{"formula": "Cs2F6ScTl", "sg": "Fm-3m", "xc": "r2SCAN+rVV10", "ΔHf [eV atom⁻¹]": -3.38}
{"formula": "Pt3V2S8", "sg": "Pbam", "xc": "r2SCAN", "ΔHf [eV atom⁻¹]": -0.72}
{"formula": "CuHoS2", "sg": "Pnma", "xc": "r2SCAN", "ΔHf [eV atom⁻¹]": -1.61}
{"formula": "BrClHg", "sg": "Cmc21", "xc": "r2SCAN+rVV10", "ΔHf [eV atom⁻¹]": -0.69}
{"formula": "V2TcRu", "sg": "Fm-3m", "xc": "r2SCAN", "ΔHf [eV atom⁻¹]": -0.39}
{"formula": "CaPb3", "sg": "Imm2", "xc": "r2SCAN", "ΔHf [eV atom⁻¹]": -0.30}
{"formula": "Cu2Y", "sg": "Imma", "xc": "r2SCAN", "ΔHf [eV atom⁻¹]": -0.24}
{"formula": "I4ScZr", "sg": "Cm", "xc": "r2SCAN+rVV10", "ΔHf [eV atom⁻¹]": -1.16}
{"formula": "CrOsTa2", "sg": "Fm-3m", "xc": "r2SCAN", "ΔHf [eV atom⁻¹]": -0.31}
{"formula": "SrMg2RuH8", "sg": "P-3m1", "xc": "r2SCAN", "ΔHf [eV atom⁻¹]": -0.50}
{"formula": "O7Tl2W2", "sg": "Amm2", "xc": "r2SCAN+rVV10", "ΔHf [eV atom⁻¹]": -1.91}
{"formula": "mercurous tungstate (Hg2WO4)", "sg": "C2/c", "xc": "r2SCAN", "ΔHf [eV atom⁻¹]": -1.50, "expt.": "Hg2WO4 (phase not stated): formation enthalpy = -958 kJ/mol (298 K)"}
{"formula": "H4La2O2Sr", "sg": "I4/mmm", "xc": "r2SCAN", "ΔHf [eV atom⁻¹]": -1.81}
{"formula": "Au2Cu", "sg": "I4/mmm", "xc": "PBEsol", "ΔHf [eV atom⁻¹]": -0.04}
{"formula": "KNbTe2", "sg": "P63/mmc", "xc": "r2SCAN", "ΔHf [eV atom⁻¹]": -0.79}
{"formula": "Li2NRh", "sg": "P-3m1", "xc": "r2SCAN", "ΔHf [eV atom⁻¹]": -0.31}
{"formula": "BrIN2Ti2", "sg": "Pmm2", "xc": "r2SCAN+D4", "ΔHf [eV atom⁻¹]": -1.52}
{"formula": "Ga2Zr", "sg": "Fd-3m", "xc": "PBE", "ΔHf [eV atom⁻¹]": -0.48}
{"formula": "Rb3AuPb4H2", "sg": "P-4m2", "xc": "r2SCAN+rVV10", "ΔHf [eV atom⁻¹]": -0.24}
{"formula": "InSe4SiTl", "sg": "I-4", "xc": "r2SCAN+rVV10", "ΔHf [eV atom⁻¹]": -0.58}
{"formula": "stibnite (antimony trisulfide)", "sg": "Pnma", "xc": "r2SCAN+rVV10", "ΔHf [eV atom⁻¹]": -0.29, "expt.": "formation enthalpy = -36 kcal/mol (298 K)"}
{"formula": "BiCs3S4", "sg": "R3c", "xc": "r2SCAN", "ΔHf [eV atom⁻¹]": -0.94}
{"formula": "D1a Ni4W", "xc": "r2SCAN", "ΔHf [eV atom⁻¹]": -0.06}
{"formula": "AsBi2SeTh2", "sg": "P4mm", "xc": "PBEsol", "ΔHf [eV atom⁻¹]": -1.04}
{"formula": "LaY", "sg": "Fd-3m", "xc": "r2SCAN", "ΔHf [eV atom⁻¹]": 0.04}
{"formula": "C2PdRb2", "sg": "Pnnm", "xc": "r2SCAN+rVV10", "ΔHf [eV atom⁻¹]": -0.01}
{"formula": "FI2La", "sg": "P63/mmc", "xc": "r2SCAN+D4", "ΔHf [eV atom⁻¹]": -2.73}
{"formula": "barium hexagallate (BaGa12O19)", "sg": "P63mc", "xc": "r2SCAN", "ΔHf [eV atom⁻¹]": -2.17}
{"formula": "Br2LiO4Sb3", "sg": "P1", "xc": "r2SCAN", "ΔHf [eV atom⁻¹]": -1.38}
{"formula": "CsO4PPb", "sg": "Pnma", "xc": "r2SCAN", "ΔHf [eV atom⁻¹]": -2.21}
{"formula": "Mg2S4Sn", "sg": "Cmmm", "xc": "r2SCAN", "ΔHf [eV atom⁻¹]": -1.17}
{"formula": "AuCaMg2", "sg": "Pnma", "xc": "r2SCAN", "ΔHf [eV atom⁻¹]": -0.52}